Rb2NbO3F (space group I4mm), (100) surface, 4.0 Å film
functional: r2SCAN
surface energy per unit area: 0.5 J/m²

Ni8SnAs2 (space group P-1), (001) surface, 18.0 Å film
functional: MACE-MPA-0 (machine-learned potential)
surface energy per unit area: 1.5 J/m²

TiNi2Si6 (10-10) surface (space group P-3m1), 9.6 Å thick layer
functional: TM
remark: doubtful: it includes the strain energy of another functional's geometry
surface energy per unit area: 1.8 J/m²

RbSrSb (100) surface (space group P4/nmm), 14.0 Å thick layer
functional: LDA
remark: doubtful: it includes the strain energy of another functional's geometry
surface energy per unit area: 0.4 J/m²

BiIn2GaS6 (010) surface (space group P21/m), 5.7 Å thick layer
functional: PET-OMat-S (machine-learned potential)
surface energy per unit area: 0.4 J/m²

Sr2CuO2Br (space group R-3m), (11-20) surface, 6.0 Å film
functional: HSE06
surface energy per unit area: 0.6 J/m²

Ni3Ag3Sn2 (11-20) surface (space group R-3m), 4.3 Å thick layer
functional: r2SCAN+rVV10
remark: doubtful: it includes the strain energy of another functional's geometry
surface energy per unit area: 1.3 J/m²

PtAu (space group P4/nmm), (100) surface, 11.2 Å film
functional: HSE06
remark: doubtful: it includes the strain energy of another functional's geometry
surface energy per unit area: 1.4 J/m²

hexagonal Ni3Sn (10-10) surface, 13.6 Å thick layer
functional: HSE06
remark: doubtful: it includes the strain energy of another functional's geometry
surface energy per unit area: 1.5 J/m²

Co2AgCu (11-20) surface (space group R3m), 5.2 Å thick layer
functional: HSE12s
remark: doubtful: it includes the strain energy of another functional's geometry
surface energy per unit area: 1.0 J/m²

NbRu3 (space group I4/mmm), (100) surface, 7.7 Å film
functional: LDA
remark: doubtful: it includes the strain energy of another functional's geometry
surface energy per unit area: 3.2 J/m²

Co6Ni3Cu (010) surface (space group Amm2), 12.3 Å thick layer
functional: r2SCAN
surface energy per unit area: 2.7 J/m²